With rev-vdW-DF2, we obtain for solid Ru(C7H4BrO2)(acac)2 (C7H4BrO2 has SMILES O=c1ccc(Br)ccc1[O-]) (molecular crystal, P21, Z = 2 (primitive cell)) a mean r(Ru–O) of 2.007 Å, a nearest O–H distance between neighboring molecules of 2.35 Å, a shortest C···C contact between neighboring molecules of 3.24 Å, a nearest O–C distance between neighboring molecules of 3.03 Å and a nearest Ru–C distance between neighboring molecules of 4.19 Å.

With rev-vdW-DF2, we obtain for Ru(acac)3(s) (P21/c molecular crystal, primitive cell of 4 formula units, disorder represented by an ordered model) a mean r(Ru–O) of 2.006 Å, a nearest O–H distance between neighboring molecules of 2.28 Å, a nearest C–H distance between neighboring molecules of 2.76 Å, a shortest H···H contact between neighboring molecules of 2.22 Å and a nearest Ru–C distance between neighboring molecules of 4.33 Å.